## α-cristobalite SiO2(101) with 4.9 single silanols per nm², C atom (in C3H7Cl2HfO; bonded to H, O and 2 C) of the adsorbed product of the step O-HfCl3* + iPrOH → O-HfCl2(OiPr)* + HCl (earlier: HfCl4 binds at O-H and loses Cl as HCl), coverage 0.61 per nm²
r2SCAN+rVV10 results
remark: the product may have lower forms
bond length C-H: 1.10 Å
bond length C-O: 1.42 Å
bond length C-C: 1.52 Å
height above the adsorbate-free surface's top heavy atom: 2.8 Å